{"compound": "CsTl4BrF4", "space_group": "Cmmm", "method": "HSE06", "calculated lowest direct bandgap [eV]": 3.66}
{"compound": "MgHfPt2Sb2", "space_group": "I-42d", "method": "r2SCAN", "mean atomic volume [A^3/atom]": 21}